According to MS-B86bl, PtLi$_7$ (space group Fm$\bar{3}$m) (+3% biaxial strain in the (001) plane, other dimensions held) (remark: doubtful: the k-mesh, or the interpolation on it, may be too coarse) has an average DOS within approximately ±0.2 eV of the Fermi level of 0.366 states/eV per atom.
According to optB88-vdW, Ta$_2$W$_2$Ru (space group I4/mmm) has an average DOS within approximately ±0.2 eV of the Fermi level of 0.786 states/eV per atom.
At the r2SCAN level, monoclinic NiCo$_2$Se$_4$ (space group C2/m) shows an average DOS within approximately ±0.2 eV of the Fermi level of 0.549 states/eV per atom.
According to LDA, AlGa (space group R-3m) (-0.5% biaxial strain in the (0001) plane) has an average DOS within approximately ±0.2 eV of the Fermi level of 0.397 states/eV per atom and an average Fermi velocity of 14.07 10⁵ m/s.
At the PBEsol level, MgLa$_3$O (space group Pm$\bar{3}$m) (+2% uniaxial strain along [001]) shows an average DOS within approximately ±0.2 eV of the Fermi level of 0.780 states/eV per atom, an energy difference ΔE with respect to the unstrained lattice of 2.612 meV per atom and a σ$_{uniaxial}$ (tensile > 0) of 1.661 GPa.
According to r2SCAN+rVV10, Ta$_2$V$_4$FeIr (space group Pm) has an average DOS within approximately ±0.2 eV of the Fermi level of 0.628 states/eV per atom.
At the OFR2 level, La$_2$Pt$_3$ZnSn$_4$ (space group P$\bar{4}$m2) shows an average DOS within approximately ±0.2 eV of the Fermi level of 0.403 states/eV per atom.
According to PBEsol+SOC, BaLaMn2S5 (space group P4/mmm) (at 4 GPa) has an average DOS within approximately ±0.2 eV of the Fermi level of 0.423 states/eV per atom, a largest single-site spin moment (m$_{max}$) of 3.171 μ_B and a maximum on-site orbital magnetic moment (absolute value) of 0.013 μ_B.
At the HSE06 level, Hf$_3$Pt (space group Cmcm) shows an average DOS within approximately ±0.2 eV of the Fermi level of 0.742 states/eV per atom.
According to r2SCAN, Pt5IrGe3 (space group Amm2) has an average DOS within approximately ±0.2 eV of the Fermi level of 0.426 states/eV per atom.
At the PBEsol+D3 level, Au$_2$InBi (space group P4/mmm) (-1.5% uniaxial strain along [100]) shows an average DOS within approximately ±0.2 eV of the Fermi level of 0.439 states/eV per atom and an average Fermi velocity of 9.825 10⁵ m/s.
According to PBEsol, Y3ZrO (space group Pm-3m) has an average DOS within approximately ±0.2 eV of the Fermi level of 1.139 states/eV per atom, a Voigt–Reuss–Hill shear modulus of 38.60 GPa, a modulus of elasticity (Hill average) of 99.94 GPa, an elastic tensor component C$_{11}$ of 108.6 GPa, an elastic tensor component C$_{12}$ of 67.26 GPa and an elastic tensor component C$_{44}$ of 58.56 GPa.
At the HSE06+D3(BJ) level, NbSiSe (space group P4/nmm) (+1.6% biaxial strain in the (001) plane, other dimensions held) shows an average DOS within approximately ±0.2 eV of the Fermi level of 0.280 states/eV per atom.
According to r2SCAN, CaMgZnSi$_2$ (space group I$\bar{4}$m2) (on the lattice of CaAgZnSi2) has an average DOS within approximately ±0.2 eV of the Fermi level of 0.233 states/eV per atom, a Voigt–Reuss–Hill shear modulus of 46.07 GPa, a modulus of elasticity (Hill average) of 116.5 GPa, an elastic tensor component C$_{11}$ of 139.6 GPa, an elastic tensor component C$_{12}$ of 46.12 GPa and an elastic tensor component C$_{13}$ of 52.12 GPa.
At the vdW-DF2 level, Ta$_3$Mo$_5$ (space group Imm2) (at 2 GPa) shows an average DOS within approximately ±0.2 eV of the Fermi level of 0.495 states/eV per atom.
At the HSEsol level, PtZn7Cd (space group Fmm2) shows an average DOS within approximately ±0.2 eV of the Fermi level of 0.201 states/eV per atom.
At the optB88-vdW level, Ti3Ni2Ga3 (space group P-62m) (on the lattice of Ti3Ru2Ga3) shows an average DOS within approximately ±0.2 eV of the Fermi level of 0.938 states/eV per atom.
According to PBEsol, Co$_3$PtCu$_4$ (space group P2/m) has an average DOS within approximately ±0.2 eV of the Fermi level of 0.974 states/eV per atom, a degree of spin polarisation around E$_F$ of -63.12 % and a largest single-site spin moment (m$_{max}$) of 1.715 μ_B.
At the MS1 level, PdCu4Mg3Zn (space group Fmm2) shows an average DOS within approximately ±0.2 eV of the Fermi level of 0.310 states/eV per atom.
According to LDA, a sheet of CuCl2 (-2.4% uniaxial strain in its plane, at right angles to a shortest lattice vector) has an average DOS within approximately ±0.2 eV of the Fermi level of 1.060 states/eV per atom and a largest single-site spin moment (m$_{max}$) of 0.000 μ_B.
According to GAM, RuMo$_5$Cu$_2$ (space group P$\bar{6}$m2) (on the lattice of RuCo5Cu2) has an average DOS within approximately ±0.2 eV of the Fermi level of 0.942 states/eV per atom.
At the PBEsol level, SrCd$_2$Bi$_2$ (space group P$\bar{3}$m1) shows an average DOS within approximately ±0.2 eV of the Fermi level of 0.060 states/eV per atom, a Voigt–Reuss–Hill shear modulus of 12.13 GPa, a modulus of elasticity (Hill average) of 32.85 GPa, an elastic tensor component C$_{11}$ of 66.36 GPa, an elastic tensor component C$_{12}$ of 29.42 GPa and an elastic tensor component C$_{13}$ of 23.22 GPa.
According to rev-vdW-DF2, Ni$_5$TiS$_2$ (space group I4/mmm) has an average DOS within approximately ±0.2 eV of the Fermi level of 0.624 states/eV per atom.
According to r2SCAN, WNiP (space group P-62m) (-3.6% uniaxial strain along [0001], other dimensions held) has an average DOS within approximately ±0.2 eV of the Fermi level of 0.641 states/eV per atom, an energy difference ΔE with respect to the unstrained lattice of 18.08 meV per atom and a σ$_{uniaxial}$ (tensile > 0) of -13.50 GPa.
According to r2SCAN, In4AlN4Sb (space group R3m) has an average DOS within approximately ±0.2 eV of the Fermi level of 0.135 states/eV per atom.
According to PBEsol, RuP (space group Pnma) (at 12 GPa) has an average DOS within approximately ±0.2 eV of the Fermi level of 0.482 states/eV per atom.
At the PBEsol level, CaPdPtGe$_2$ (space group I$\bar{4}$m2) shows an average DOS within approximately ±0.2 eV of the Fermi level of 0.530 states/eV per atom.
At the PBEsol level, BaMgGa$_4$ (space group P6/mmm) shows an average DOS within approximately ±0.2 eV of the Fermi level of 0.486 states/eV per atom.
At the rev-vdW-DF2 level, Zr$_3$S$_3$Se$_2$Te (space group P3m1) (+1.6% biaxial strain in the (0001) plane) shows an average DOS within approximately ±0.2 eV of the Fermi level of 0.216 states/eV per atom, an energy difference ΔE with respect to the unstrained lattice of 4.860 meV per atom and a ⟨σ$_∥$⟩ (tension positive) of 1.901 GPa.
At the BEEF-vdW level, Ta (space group Im$\bar{3}$m) (+1.12% shear strain between [001] and [110]) shows an average DOS within approximately ±0.2 eV of the Fermi level of 1.390 states/eV per atom, an average Fermi velocity of 5.714 10⁵ m/s, an energy difference ΔE with respect to the unstrained lattice of 0.498 meV per atom and a shear stress of 0.821 GPa.
According to r2SCAN+rVV10, HfMoS$_3$Te (space group P3m1) (on the lattice of HfZrS3Te) (remark: doubtful: the average over energy may be far from the value at the Fermi level itself, and can even change the other way) has an average DOS within approximately ±0.2 eV of the Fermi level of 0.568 states/eV per atom.
At the LDA level, Ni5GaP (space group P4/mmm) (+2% biaxial strain in the (100) plane) shows an average DOS within approximately ±0.2 eV of the Fermi level of 0.183 states/eV per atom, an energy difference ΔE with respect to the unstrained lattice of 8.575 meV per atom and a ⟨σ$_∥$⟩ (tension positive) of 5.975 GPa.